Simulation summary

crystal & theory & binding energy [eV] & memory window (MW) [V] & log₁₀(retention time/s) & log10 of the erase time in seconds \\
\hline
threefold-coordinated oxygen vacancy adjacent to Sc and Sr in 6 nm HfO$_{2}$ on 3.55 nm SiO$_{2}$ & VASP (PBEsol, Makov-Payne) & 2.80 & 2.04 & 6.04 & -4.19 \\